First-principles data

Crystal; Symmetry; System; Theory; Remark; Result
monoclinic HfO2(010) between TiN(001) electrodes with 3.7 more O per nm²; -; "O atom (bonded to 3 Hf at 2.01 to 2.15 Å; 2.7 Å from the defect's centre; 4.3 Å into the monoclinic HfO2(010) from the electrode's outer plane) at N on O's site (2.1 Å into the monoclinic HfO2(010) from the electrode's outer plane) in a stack"; PBEsol ΔSCF on r2SCAN geometries; "atoms' shifts narrowly missed their lab check; one small model of the interface; the oxide's binding energies are probably too high"; core-level O 1s binding energy (from the Fermi level, calibrated to one measured line) 530.50 eV
4H-silicon carbide; P63mc; Mg_Si–F_C center, 4H polytype, charge 0, spin 1/2, on the hexagonal site of C and the quasi-cubic site of Si, about C1 symmetry, nucleus: F with 2 Si at 1.80 to 2.03 Å and 1 Mg at 2.06 Å, part of the defect, 2.62 Å from the atom with the most spin; HSE06 hybrid DFT; "this charge is never the stable one; in a test radical the isotropic part was over 25% off the all-electron value"; "isotropic ¹⁹F hyperfine coupling a 1279 MHz; axial ¹⁹F hyperfine coupling b (A∥ = a + 2b) 62.9 MHz"
Cl at the [1-210](20-21) STGB in hcp Ru (tilt axis [1-210], boundary plane (20-21)); -; substituting for Ru 1.9 Å from the boundary plane, one solute atom per 0.72 nm²; r2SCAN meta-GGA; this method missed its lab check; segregation energy from a substitutional site in bulk Ru (negative if bound) -0.41 eV
cubic platinum dialuminide; Fm-3m; -; PBEsol + non-self-consistent spin-orbit coupling on rescaled r2SCAN geometries; not checked against measurements; bulk ballistic conductance per area at 300 K (along [001]) 0.869 ×10¹⁵ S/m²
Si(100)-(2×1), with one NH2 and one H on each dimer, and every NH2 on the same side of the row; -; reaction N-H* + ZrCp(NMe2)3 → N-Zr(C5H5)(NMe2)2* + HNMe2 (first ligand exchange), 1.18 nm² cell; r2SCAN+rVV10; this method missed its lab check on barriers; "activation barrier (from the adsorbed state) 0.40 eV; transition-state energy (relative to the separated reactants) -0.36 eV; reverse barrier (from the adsorbed products) 0.57 eV; overall barrier (largest rise from any state to a later one, desorption included) 0.40 eV"
beta-silicon nitride; P63/m; v_N–C_Si center, on the N site with 3 Si neighbours at a mean 1.74 Å, net spin 1 μB at charge 0 and 0 μB at charge -1, in a metastable form at charge 0; r2SCAN meta-GGA; such barriers missed their lab check, and real ones can be far lower; "classical capture barrier from the configuration-coordinate curves (electron capture at charge 0) 0.46 eV; Marcus capture barrier (electron capture at charge 0) 0.24 eV; classical capture barrier from the configuration-coordinate curves (hole capture at charge -1) 0.92 eV; Marcus capture barrier (hole capture at charge -1) 0.79 eV"
α-cristobalite SiO2(101) surface with 4.9 single silanol groups/nm²; -; "reaction O-GaMe2* + iPrOH → O-GaMe(OiPr)* + CH4 (co-reactant's ligand exchange; following O-H* + GaMe3 → O-GaMe2* + CH4; the grafted Ga is bonded to one O and one OH of the surface), 1.63 nm² cell"; r2SCAN+rVV10; -; "highest occupied level of the slab (before the step, relative to vacuum) -6.75 eV; lowest unoccupied level of the slab (before the step, relative to vacuum) -1.49 eV; change in the cell's outward dipole (at the transition state, from the surface before the step) 0.67 e Å"
cleavage of Zr(CH3)2* into Zr(CH2)(CH3)* + H* on a D0₂₃ ZrAl3(110) slab terminated by Al; -; -; rev-vdW-DF2; this method puts whole depositions too far uphill; reaction energy (each species adsorbed separately) 0.09 eV
amorphous In-Ga mixed oxide with a molar In-to-Ga ratio of 1:5; -; "O atom (neighbours Ga at 1.85 Å (which has 4 O), Ga at 1.90 Å (5 O), In at 2.10 Å (6 O); 2.37 Å from the defect) at an O vacancy (charge +2; the missing O was bonded to 1 In and 2 Ga; nearest metals In at 2.3 Å, Ga at 2.5 Å, Ga at 2.9 Å, Ga at 3.1 Å and Ga at 3.3 Å)"; r2SCAN meta-GGA; "not checked against measurements; a learned potential made the glass; includes a lasting rearrangement of the glass; without the cell's charged background, about 0.2 eV higher per unit of positive charge; with the core hole its sign may differ"; "initial-state O 1s binding-energy shift (relative to its element's mean in the defect-free film) -0.10 eV; initial-state O 1s binding-energy shift (relative to the same atom without the defect) -0.91 eV"
w-aluminum nitride; -; Zr_Al–O_N center, charge 0, spin 1, about Cs symmetry, nucleus: Zr with 4 N at 2.10 to 2.69 Å and 1 O at 2.21 Å, part of the defect and with the most spin; HSE06 hybrid DFT; "hardly checked against measurements for such a metal; the ground state is unsure; much of the isotropic part may be the PAW potential's error; the isotropic part is numerically unsure by about 3 MHz; the orbital term is left out, and may be large; the isotropic part lacks core polarization"; isotropic ⁹¹Zr hyperfine coupling a 48.4 MHz
fluorinated m-HfO2(-111) at a coverage of 18.3 F atoms nm⁻²; -; P atom (bonded to 3 H, and to Hf of the surface) of intact adsorbed PH3, coverage 0.76 per nm²; r2SCAN ΔSCF on r2SCAN+rVV10 geometries; "not checked against measurements; the surface is metastable, as it has a lower form; a bond of the surface opens"; "core-level P 2p3/2 binding-energy shift (relative to P bonded to 3 H in gaseous PH3) 0.44 eV; initial-state part of the P 2p3/2 shift (relative to P bonded to 3 H in gaseous PH3) 2.00 eV; final-state (screening) part of the P 2p3/2 shift (relative to P bonded to 3 H in gaseous PH3) -1.56 eV"
zincblende indium phosphide; F-43m; v_In–Sn_In center, in its lowest form at each charge; DD-r2SCAN; -; "lowest principal value of the elastic dipole (positive if it expands the crystal) (charge -1, Fermi level at the valence band top) -9.6 eV; middle principal value of the elastic dipole (positive if it expands the crystal) (charge -1, Fermi level at the valence band top) -6.2 eV; highest principal value of the elastic dipole (positive if it expands the crystal) (charge -1, Fermi level at the valence band top) -5.6 eV"
hexagonal pentatitanium trisilicide; P63/mcm; Br_i diffusion, at the highest saddle for diffusion along [001], Br next to 3 Ti; r2SCAN meta-GGA; -; "shortest Br-Ti distance 2.31 Å; distance of Br from the nearest ideal Ti site 1.86 Å; length of Br's hop 2.56 Å"
tetragonal tantalum trialuminide; I4/mmm; D022 structure, under a constant hydrostatic tension of 2 GPa, in tension along [001], other stresses relaxed, stress and strain counted from the hydrostatic state; r2SCAN meta-GGA; past the first instability in r2SCAN; "true tensile stress (at 15% tensile strain) 27.4 GPa; true tensile stress (at 17.5% tensile strain) 29.2 GPa; true tensile stress (at 20% tensile strain) 30.4 GPa; true tensile stress (at 22.5% tensile strain) 30.9 GPa; true tensile stress (at 25% tensile strain) 31.0 GPa; true tensile stress (at 27.5% tensile strain) 30.6 GPa"
amorphous In-Zn mixed oxide with a molar In-to-Zn ratio of 1:3; -; "Zn atom (bonded to 4 O; 2.91 Å from the defect) at interstitial H (charge +1; as a hydroxyl; nearest metals Zn at 2.3 Å, Zn at 2.5 Å, In at 2.6 Å, In at 2.9 Å and Zn at 2.9 Å)"; LAK on r2SCAN geometries; "such values missed their lab check; a learned potential made the glass; includes a lasting rearrangement of the glass; the sign means little, as η is near 1"; quadrupole coupling C_Q of ⁶⁷Zn -17.9 MHz
t-phase HfO2 (P42/nmc) with 6.25% Lu (cation-site basis) and 1.56% compensating O vacancies (O-site basis); -; clamped to the polar phase's (001) plane at -2% biaxial strain, in its own lowest orientation, one quasi-random Hf30Lu2O63 cell; r2SCAN+rVV10; not checked against measurements; mean optical permittivity 4.74
cubic carbon; Fd-3m; v_C–Al_C center, charge -2, spin 1/2, about C2h symmetry, nucleus: C with 4 C at 1.53 to 1.55 Å, 2.44 Å from the atom with the most spin, mean of 4 alike; HSE06 hybrid DFT; -; "isotropic ¹³C hyperfine coupling a 9.06 MHz; axial ¹³C hyperfine coupling b (A∥ = a + 2b) 1.88 MHz; net spin on the atom (in its Voronoi cell) 0.013 electrons; net s spin on the atom (in its PAW sphere) 0.002 electrons; net p spin on the atom (in its PAW sphere) 0.009 electrons"
HZO; Pc; Fe_Hf defect, net spin 6 μB at charge 0 and 5 μB at charge -1; HSE06 hybrid DFT; "the same atoms are lower as another defect; the spin is unsure; the host also self-traps holes; from an extrapolated curve; such barriers missed their lab check, and real ones can be far lower"; "classical capture barrier from the configuration-coordinate curves (hole capture at charge -1) 0.02 eV; Marcus capture barrier (hole capture at charge -1) 0.02 eV"
α-Al2O3; R-3c; C on Al's site next to C on Al's site, charge -2, Ci symmetry, local vibrational mode: the 5th highest of 5; r2SCAN meta-GGA; -; "share of the mode's kinetic energy (on an O 1.42 Å from the defect's C, the higher in share of 2 such) 0.03; share of the mode's kinetic energy (on an O 1.42 Å from the defect's C, the lower in share of 2 such) 0.03"
wurtzite GaN; P63mc; Ca on Ga's site next to In on Ga's site, charge 0, spin 1/2, about C1 symmetry, nucleus: Ga with 4 N at 1.93 to 1.95 Å, 4.66 Å from the atom with the most spin; r2SCAN on HSE06 geometries; "the isotropic part lacks core polarization; in a test radical the isotropic part was over 25% off the all-electron value"; "isotropic ⁶⁹Ga hyperfine coupling a -15.6 MHz; axial ⁶⁹Ga hyperfine coupling b (A∥ = a + 2b) 3.26 MHz"
amorphous In-Ga-Zn oxide (In:Ga:Zn = 2:1:3); -; O atom (bonded to 3 In and 1 Zn at 2.02 to 2.39 Å), defect-free, quenched sample 5; r2SCAN meta-GGA; "such values missed their lab check; a learned potential made the glass"; "quadrupole coupling C_Q of ¹⁷O 2.94 MHz; field-gradient asymmetry η 0.50"
Cl interstitial defect in amorphous Ga2O3; -; mean over 3 sites with 1 Ga around the defect's anion; HSE06 hybrid DFT; "a learned potential made the glass; not checked against measurements; a lower hop is often missed; one hop doesn't show how mobile it is"; lowest single-hop barrier (charge -1, Cl moves to another place) 1.30 eV
clean (001)-oriented C54 TiSi2 surface; -; "surface Ti atom (bonded to 8 Si, and to Cl and Mo of the adsorbate; level with the adsorbate-free surface's top heavy atom; one of 2 alike) beside intact adsorbed MoCl5, coverage 0.64 per nm²"; r2SCAN on r2SCAN+rVV10 geometries; "the thin slab distorts; the surface is metastable, as it has a lower form; at best metastable, as a reacted form is lower"; "Bader charge of Ti (ground state) 1.36 e; Bader charge of Ti (with the core hole, counting its charge) 0.95 e"
amorphous InGaZnO_x (In/Ga/Zn molar ratio 1/1/4); -; "O atom (bonded to 1 In, 1 Ga and 1 Zn; 2.59 Å from the defect) at interstitial H (charge -1; as H on metal; nearest metals In at 1.8 Å, In at 2.1 Å, Zn at 2.2 Å, Zn at 2.4 Å and Zn at 3.2 Å)"; r2SCAN meta-GGA; "such values missed their lab check; a learned potential made the glass; usually not the lowest form at this charge"; "quadrupole coupling C_Q of ¹⁷O 3.86 MHz; field-gradient asymmetry η 0.43"